Calculated properties

Calculations on HF-induced Ti–N bond rupture in the oxidized titanium nitride surface model Ti(OH)3-NH2 under aqueous conditions (3 further explicit waters, etchant at 1 mol/L, a path on which the metal first binds the new group) with LC-ωPBE-D3(BJ)/SMD//B3LYP-D4 (remark: this method missed its lab check; includes the metal's uptake of water; the metal may hold too few waters) yield a Gibbs energy change ΔG for forming the prereaction complex from the separated reactants at 25 °C of -21.3 kJ/mol, a G(TS1) − G(separated reactants) for Ti–F formation at 25 °C of 0.7 kJ/mol and a ΔG of TS2 vs. separated reactants (Ti–N cleavage, 25 °C) of -10.5 kJ/mol.
Calculations on rock salt ZnO with Li on 8.33% of the cation sites and Sc on 8.33% of the cation sites (stress-free, one quasi-random Zn40Li4Sc4O48 cell) with DFT (PBEsol) (remark: not checked against measurements) yield a lattice constant a of 4.270 Å.
With ωB97M-V//r2SCAN+rVV10 with a CCSD(T) cluster correction, we obtain for the reaction O-H* + O-Si(SiCl3)Cl2* → (O)2Si(SiCl3)Cl* + HCl (later ligand exchange; following O-H* + Si2Cl6 → O-Si(SiCl3)Cl2* + HCl; the grafted Si is bonded to one O of the surface; SiCl3 = trichlorosilyl) on Si(100)-(2×1), with one OH and one H on each dimer, and every OH on the same side of the row (1.18 nm² cell) (remark: r2SCAN+rVV10 missed its lab check on barriers; may be largely strain) a forward activation energy, maximum minimum-to-transition-state rise of 1.14 eV and an activation energy of the reverse step, largest rise from a minimum to a saddle of 0.49 eV.
With r2SCAN meta-GGA, we obtain for magnesium at the Σ5 (210)[001] symmetric tilt grain boundary in bcc tungsten (most stable site, one solute atom per 0.90 nm²) a distance between the magnesium solute and its closest tungsten neighbor of 2.89 Å, a Bader charge on the Mg solute atom of 1.59 e and a Voronoi volume V_V of solute Mg of 19.6 Å³.
Calculations on a neutral Mg atom on Al's site in clean AlN(11-20) surface (1.07 nm² cell) with r2SCAN+rVV10 yield a change in the cell's outward dipole (with Mg in the top atomic layer, from the slab with Mg in the fifth atomic layer) of 0.21 e Å, a change in the cell's outward dipole (with Mg in the second atomic layer, from the slab with Mg in the fifth atomic layer) of 0.25 e Å and a change in the cell's outward dipole (with Mg in the fourth atomic layer, from the slab with Mg in the fifth atomic layer) of 0.27 e Å.
With RPBE on rescaled r2SCAN geometries, we obtain for the bound Cl–vacancy pair, with the vacancy on the Ti site, in AlNTi2 (P63/mmc, no. 194) (remark: not checked against measurements) a log₁₀ c_v for 50% Cl trapping at 100 °C (c_v in vacancies per host atom) of -33.7, a log₁₀ c_v for 50% Cl trapping at 400 °C (c_v in vacancies per host atom) of -19.2 and a log₁₀ c_v for 50% Cl trapping at 800 °C (c_v in vacancies per host atom) of -12.5.
With r2SCAN meta-GGA, we obtain for an O vacancy near the interface of Hf0.5Zr0.5O2/SiO2 on Si(001) (0.1 Å into the amorphous Hf0.5Zr0.5O2 from interface 2, the first interface of SiO2 with Hf0.5Zr0.5O2) (remark: one site in one model; one charge is only metastable; the glass itself may hold the carrier; the defect moves or rebonds away from this site; includes a wider rearrangement of the stack; a lower structure may be missing; the same calculation in HSE06 missed its lab check) an E(+2/+1) − E_V, with E_V of Si of 0.87 eV.
With HSE06 ΔSCF, we obtain for a Si atom (bonded to 4 O at 1.60 to 1.62 Å; bonded to the added O; 0.3 Å into the Si from the interface) at interstitial O (charge 0; 0.1 Å into the Si from the interface) in a stack of SiO2/Si(001) stack compressed biaxially by 1.5% (remark: atoms' shifts narrowly missed their lab check; one small model of the interface; the frozen core made Si's shifts 12% too large in test molecules) an E_B(Si 2p, with defect) − E_B(Si 2p, same atom without defect) of 0.94 eV.
Calculations on the Al_Zr–La_Zr complex in monoclinic zirconia (charge -1, spin 1/2, about C1 symmetry, nucleus: Zr with 7 O at 2.03 to 2.36 Å, 2.15 Å from the atom with the most spin) with HSE06 hybrid DFT (remark: this charge is never the stable one; the isotropic part is numerically unsure by about 3 MHz; the isotropic part lacks core polarization) yield a ⁹¹Zr Fermi contact term A_iso of 14.1 MHz.
Calculations on diffusion of interstitial Zr in α-quartz germanium dioxide (path: the lowest for long-range travel along one line, charge +2) with DFT (PBEsol) (remark: not checked against measurements) yield a migration barrier E_m of 1.88 eV, a pressure derivative of the migration barrier, dE_m/dP of -2.6 Å³, a ∂E_m/∂ε_biax in the (001) plane, tensile strain positive of 59 meV/%, a lower limit over orientations of the slope of hopping barrier versus tensile strain, uniaxial loading along [100] of -15 meV/% and a (∂E_m/∂ε)_max over orientations, uniaxial stress along [100], tension positive of 52 meV/%.
Calculations on Ir on B's site in HfB2 (P6/mmm) with PBEsol on r2SCAN geometries (remark: not checked against measurements; may not be converged with the cell's size) yield an Ir impurity formation energy, referenced to bulk Ir and bulk B of 5.07 eV.
Calculations on an O atom (bonded to H and C; donating an H bond to O) of intact adsorbed hexafluoroacetylacetone (enol) on pristine In0.5Ga0.5As (110) facet (coverage 0.69 per nm²) with PBEsol ΔSCF on r2SCAN+rVV10 geometries (remark: not checked against measurements; the alloy is an ordered stand-in) yield an O 1s XPS binding-energy shift w.r.t. O bonded to H and C in gas-phase 1,1,1,5,5,5-hexafluoro-2,4-pentanedione (Hhfac) of -3.16 eV.